Simulation summary

hexagonal wurtzite ZnO having Li on 4.17% of its cation sites and compensating vacancies on 2.08% of its O sites, stress-free, one quasi-random Zn46Li2O47 cell, single domain; r2SCAN+rVV10 (remark: not checked against measurements); piezoelectric constant e33 1.28 C/m²; piezoelectric constant e31 -0.66 C/m²; piezoelectric constant e15 -0.50 C/m²; piezoelectric constant e31,f of a clamped film -1.35 C/m²
CF<sub>2</sub> on the fluorinated α-Al<sub>2</sub>O<sub>3</sub> (1-102) face with 8.2 on-top F and 8.2 bridging F per square nanometre, coverage 0.82 per nm², intact; r2SCAN+rVV10 (remark: the surface is metastable, as it has a lower form; a bond of the surface opens); net Bader charge on the adsorbate 0.02 e; vacuum level shift on adsorption -1.70 eV
GaN, cadmium–vacancy complex (Cd<sub>Ga</sub>–V<sub>Ga</sub>), net spin 0 μB at charge 0 and 1 μB at charge -1, in a metastable form at charge -1; DFT-HSE06 (remark: the same atoms are lower as another defect); transition level above valence band (0/-1) 1.89 eV; transition level below conduction band (0/-1) 1.32 eV
monoclinic ZrO<sub>2</sub> (space group P2<sub>1</sub>/c, #14), iron interstitial defect (Fe<sub>i</sub>), charge +3, 3 unpaired electrons, no free-carrier scattering, 1e20 defects/cm³, averaged over directions; r2SCAN + T-matrix and Boltzmann transport (remark: this method missed its lab check on dopants that give free carriers; the defect's scattering is probably a little low; leaves out scattering by the defect's spin or reorientation; the host's anharmonic force constants fit less well than usual); lattice thermal conductivity at 300 K (with only the defect's force-constant change, as if it had no mass) 8.88 W/(m K)
C (space group Fd-3m, #227), oxygen–oxygen complex (O<sub>C</sub>–O<sub>C</sub>), charge -1, spin 1/2, about Cs symmetry, nucleus: C with 4 C at 1.53 to 1.55 Å, 2.33 Å from the atom with the most spin, mean of 2 alike; PBEsol on HSE06 geometries; isotropic ¹³C hyperfine coupling a 32.0 MHz; axial ¹³C hyperfine coupling b (A∥ = a + 2b) 2.75 MHz; net spin on the atom (in its Voronoi cell) 0.026 electrons
reaction AlH3(N(CH3)3)* → AlH3* + N(CH3)3* on Al/Ir-terminated IrAl(110) precovered with 6.8 Cl per nm², 1.02 nm² cell; harmonic transition-state theory on optB88-vdW//rev-vdW-DF2 (remark: the same calculation in rev-vdW-DF2 missed its lab check on clean surfaces' barriers; it may split as it lands; may be too fast, as any rise to the separated fragments isn't counted); log10 of the forward rate constant in s⁻¹ (200 °C) 5.6; log10 of the forward rate constant in s⁻¹ (300 °C) 7.1; log10 of the forward rate constant in s⁻¹ (400 °C) 8.2
baddeleyite-type HfO<sub>2</sub>, silicon–silicon complex (Si<sub>Hf</sub>–Si<sub>Hf</sub>), charge -1, spin 1/2, about C1 symmetry, nucleus: O with 1 Si at 1.67 Å and 2 Hf at 2.12 to 2.19 Å, 1.67 Å from the atom with the most spin; PBEsol on HSE06 geometries (remark: this charge is never the stable one); isotropic ¹⁷O hyperfine coupling a -51.3 MHz; axial ¹⁷O hyperfine coupling b (A∥ = a + 2b) -7.12 MHz; quadrupole coupling eQVzz/h of ¹⁷O -3.28 MHz; net spin on the atom (in its Voronoi cell) 0.046 electrons
dissociation of adsorbed HCOOH into adsorbed HCOO and H on Mo(110) at an EtCp precoverage of 2.3 nm⁻², 1.75 nm² cell; optB88-vdW//rev-vdW-DF2 (remark: the same calculation in rev-vdW-DF2 missed its lab check on clean surfaces' barriers; the clean surface's cell may differ in width); energy of the transition state less that on the clean surface, both relative to the gas -0.05 eV
Ge (space group Fd-3m), interstitial Cl at the perfect screw dislocation, Burgers vector 1/2⟨110⟩, line along ⟨110⟩, core structure: glide set, reconstructed with a double period, one defect per 16.1 Å of line; dielectric-dependent r2SCAN hybrid on r2SCAN geometries (remark: the same calculation in r2SCAN missed its lab check in Si; the clean core has a lower form, which was corrected for; an electronic state is unsure); binding energy to the dislocation (positive if they attract, charge +1) 2.54 eV
the aqueous cleavage of the Si-C bond of SiF3-CH3 (a cluster model of a low-k organosilicate) by HF, 3 further explicit waters, etchant at 1 mol/L, associative path; LC-ωPBE-D3(BJ)/SMD//B3LYP-D4 (remark: this method missed its lab check); Gibbs energy of the product complex relative to the separated reactants (25 °C) -70.9 kJ/mol
α-quartz SiO<sub>2</sub>(10-10) slab with vicinal silanols at 7.6 per nm², band of the symmetric C-H stretch of CH3 bonded to Si (3 modes per cell) at the reacting site after the step O-H* + SiMe3(NMe2) → O-SiMe3* + HNMe2, 1.3 nm² cell; DFT-PBEsol (remark: the product may have lower forms); mean length of the stretching bonds 1.104 Å
the reaction Cu(hfac)(vtms)* → Cu(hfac)* + vtms* on Al-terminated θ-CuAl2(001) precovered with 21.9 Cu per nm², 1.83 nm² cell, hfac: hexafluoroacetylacetonate, vtms: vinyltrimethylsilane, SiC5H12; optB88-vdW//rev-vdW-DF2 (remark: the same calculation in rev-vdW-DF2 missed its lab check on clean surfaces' barriers; the surface itself rearranges; counts from the reactant's rearranged layer; the layer is metastable); energy of the transition state relative to the gas-phase reactant -2.13 eV
Ru(0001), with a quarter layer of O in hcp hollows (2×2), C atom (in C12H9Co2O6; bonded to O and Co, and to O and Ru of the surface) of reacted dicobalt hexacarbonyl tert-butylacetylene (split into C12H9Co2O6 (on O and Ru) and H (on Ru)), coverage 0.57 per nm²; RPBE ΔSCF on r2SCAN+rVV10 geometries (remark: not checked against measurements; other products may be lower); core-level C 1s binding-energy shift (relative to C bonded to O and Co in gaseous CCTBA, a mean over 6 such atoms, after adding the adsorbate-free surface's work function) -1.53 eV
amorphous indium-zinc oxide (2:1 In:Zn), O atom (neighbours Zn at 1.97 Å (which has 4 O), In at 2.15 Å (4 O), In at 2.22 Å (6 O), In at 2.34 Å (6 O); 2.69 Å from the defect) at an O vacancy (charge +2; the missing O was bonded to 3 In; nearest metals In at 2.0 Å, In at 2.5 Å, In at 3.4 Å, In at 3.5 Å and In at 3.7 Å); r2SCAN with half a core hole (remark: such values missed their lab check; a learned potential made the glass); shift of the onset of the O K-edge absorption (relative to the same atom without the defect) -0.88 eV; shift of the centroid of the O K-edge absorption (relative to the same atom without the defect) -0.10 eV
ordered Hf<sub>0.5</sub>Zr<sub>0.5</sub>O<sub>2</sub> (space group Cmmm, #65), tungsten substitutional on zirconium (W<sub>Zr</sub>); DFT-r2SCAN (remark: the spin is unsure); local moment on the W atom (charge -3, in its PAW sphere) 0.94 μB
Mn/Ti(0001) (single adatom); DFT-PBEsol (remark: the program warned about an electronic state; functionals disagree on its spin); energy change on exchange with a surface atom -1.113 eV
the gas-phase protolysis Al(CH3)(NH2)Cl + NH3 → Al(NH2)2Cl + CH4; ωB97X-D3(BJ); activation entropy at 298 K and 1 bar (from separated reactants, singlet path) -145.4 J/(mol K); zero-point contribution to the activation enthalpy (from separated reactants, singlet path) -4.0 kJ/mol
gas-phase protolysis Ru(acac)2(CO)2 + HCl → Ru(acac)Cl(CO)2 + Hacac, Hacac: acetylacetone (enol), acac: acetylacetonate; transition-state theory with Eckart tunneling on r2SCAN-D4//ωB97X-D3(BJ) (ωB97X-V for some structures) (remark: the same calculation in ωB97M-V missed its lab check on rates); log10 of the rate constant in cm³ molecule⁻¹ s⁻¹ (100 °C, high-pressure limit) -23.9; log10 of the rate constant in cm³ molecule⁻¹ s⁻¹ (200 °C, high-pressure limit) -21.6; log10 of the rate constant in cm³ molecule⁻¹ s⁻¹ (300 °C, high-pressure limit) -20.2; log10 of the rate constant in cm³ molecule⁻¹ s⁻¹ (400 °C, high-pressure limit) -19.1
amorphous indium-zinc oxide (1:5 In:Zn), O atom (bonded to 1 In and 3 Zn; 2.99 Å from the defect) at an O vacancy (charge 0; the missing O was bonded to 1 In and 3 Zn; nearest metals Zn at 1.3 Å, Zn at 1.5 Å, Zn at 2.1 Å, In at 2.6 Å and In at 3.4 Å); DFT-r2SCAN (remark: not checked against measurements; a learned potential made the glass; includes a lasting rearrangement of the glass; with the core hole its sign may differ); initial-state O 1s binding-energy shift (relative to its element's mean in the defect-free film) -0.10 eV; initial-state O 1s binding-energy shift (relative to the same atom without the defect) -0.14 eV
a single Ga adatom on bare InP(110); r2SCAN+rVV10; distance to the nearest P atom (at the easiest hop's saddle) 2.61 Å; height above the clean surface's outermost atom (at the easiest hop's saddle) 1.29 Å; Bader charge (at the easiest hop's saddle) 0.32 e; magnitude of its Hirshfeld spin moment (at the easiest hop's saddle) 0.40 μB
the reaction H2O* → OH* + H* on Rh(211) precovered with 1.7 acac per nm², 1.78 nm² cell, acac: acetylacetonate; rev-vdW-DF2 (remark: not checked against measurements); reaction energy (each species adsorbed separately) -0.25 eV
hydroxylated anatase TiO<sub>2</sub>(001) (4.7 terminal OH nm⁻²), reaction O-H* + SiH2Cl2 → O-SiH2Cl* + HCl (first ligand exchange), 1.28 nm² cell; ωB97M-V//r2SCAN+rVV10 (remark: r2SCAN+rVV10 missed its lab check on barriers; other bonds change too; the saddle covers only part of the step); transition-state energy (relative to the separated reactants) 0.05 eV; overall barrier (largest rise from any state to a later one, desorption included) 0.57 eV
near-interface V_As in a pseudomorphic In<sub>0.5</sub>Al<sub>0.5</sub>As/In<sub>0.5</sub>Ga<sub>0.5</sub>As(001) heterostructure, 9.5 Å into the In0.5Ga0.5As from interface 2, at a site bonded to 2 Ga + 2 In; TASK (remark: one site in one model; the same calculation in HSE06 missed its lab check); effective correlation energy U (charge +2) -0.51 eV; effective correlation energy U (charge +1) 1.46 eV
Pt(111)/wz-Al<sub>0.67</sub>Sc<sub>0.33</sub>N(0001)/Pt(111) heterostructure under short-circuit conditions, 8 cation planes thick, ordered alloy with zigzag chains of the rarer cation, fcc Pt strained to fit the film, single domain, with In in place of all the outermost cations at its top interface, polarized away from the top interface; r2SCAN+rVV10 (remark: not checked against measurements; an interface reacted); out-of-plane electric field in the film (negative if it opposes the polarization) -2.7 MV/cm
gas-phase dissociative ionization e⁻ + TeH(NHtBu) → Te(NHtBu) + H⁺ + 2 e⁻; B2GP-PLYP-D3(BJ)//ωB97X-D3(BJ) (remark: not checked against measurements); thermochemical threshold energy at 0 K 16.01 eV
W/o-Hf<sub>0.5</sub>Zr<sub>0.5</sub>O<sub>2</sub>/W stack in short circuit ((001)-oriented Pca2_1 film, (110)-oriented metal), 8 cation planes thick, ordered alloy, bcc W strained to fit the film, abrupt single-domain model, polarization counted from cubic fluorite, with V in place of all the outermost cations and 1/2 O added for each outermost cation at its top interface, polarized away from the top interface; r2SCAN+rVV10 (remark: the same calculation in HSE06 missed its lab check; sensitive to spin); electron barrier (interface that the polarization points away from) 2.05 eV; electron barrier (interface that the polarization points toward) 2.03 eV; hole barrier (interface that the polarization points away from) 2.60 eV; hole barrier (interface that the polarization points toward) 2.62 eV
amorphous mixed oxide of indium, gallium and zinc in the atomic proportions 3:2:1, Ga atom (bonded to 5 O at 1.84 to 2.19 Å), defect-free, quenched sample 7; DFT-r2SCAN (remark: such values missed their lab check; a learned potential made the glass; the sign means little, as η is near 1); quadrupole coupling C_Q of ⁷¹Ga -17.5 MHz; field-gradient asymmetry η 0.92
reaction Ir(MeCp)(cod)* + O* → Ir(cod)* + cyclo[C(CH3)(O)CHCHCHCH]* on Ir(111) precovered with 5.0 O per nm², 1.61 nm² cell, cod: 1,5-cyclooctadiene; optB88-vdW//rev-vdW-DF2 (remark: the same calculation in rev-vdW-DF2 missed its lab check on clean surfaces' barriers; the barrier may be too high, as the path starts above the reactants' lowest state; the path may rise further; only an estimate, as no saddle converged); activation barrier from the separately adsorbed reactants 2.23 eV
gas-phase protolysis Ru(CH2CHCH2)2(cod) + HCl → Ru(CH2CHCH2)(cod)Cl + CH3CHCH2, cod: 1,5-cyclooctadiene; ωB97X-D3(BJ); transition-state entropy at 298 K and 1 bar (relative to the separated reactants, singlet path, step 1 of 2) -140.8 J/(mol K); zero-point contribution to the transition-state enthalpy (relative to the separated reactants, singlet path, step 1 of 2) 3.4 kJ/mol
polar orthorhombic (Pca21) ZrO2 with N on 1.56% of the anion sites and Cl on 1.56% of the anion sites, stress-free, Zr32O62NCl cell, single domain, axis 1 the long one and 3 along the polarization as counted from fluorite; DFT-r2SCAN (remark: not checked against measurements); piezoelectric constant e33 -1.49 C/m²; piezoelectric constant e31 -2.06 C/m²; piezoelectric constant e32 -1.96 C/m²; piezoelectric constant e15 -0.34 C/m²; piezoelectric constant e24 0.70 C/m²
ZnSe, selenium vacancy (V<sub>Se</sub>), net spin 1 μB at charge +1 and 0 μB at charge 0; DFT-HSE06 (remark: one charge is never the lowest (negative U); one vibration describes it poorly; from an extrapolated curve; such values missed their lab check); Huang Rhys factor (charge +1, from the geometry of charge 0) 150
near-interface Si dangling bond (3 × N back bonds) with NH<sub>2</sub> added, Si<sub>3</sub>N<sub>4</sub> on polar Al<sub>0.25</sub>Ga<sub>0.75</sub>N faces, 1.0 Å into the amorphous Si3N4 from interface 2, the N face, (000-1), of Al0.25Ga0.75N against Si3N4; DFT-r2SCAN (remark: one site in one model; shallow levels aren't counted; a lower structure may be missing); stable charge across the gap of Al0.25Ga0.75N 0.00 e